Calculated properties

With GGA-PBEsol, we obtain for a neutral H interstitial in ZrTa2 (Fd-3m) (24-atom cell) a DOS near EF (about ±0.4 eV) of 1.562 states/eV per atom.
With PET-OMat-S (machine-learned potential), we obtain for Li12PtNi (No. 10) a modulus of rigidity (Hill average) of 6.83 GPa, an E_VRH of 18.71 GPa, a maximum zone-centre phonon frequency ω_max of the modelled cell of 401.4 cm-1, a NiLi6–PtLi6 mixing energy (R-3m endmembers as reference) of 0.477 meV per atom, a Poisson's ratio νH in the Hill approximation of 0.369 and a vL (polycrystal) of 3.615 km s⁻¹.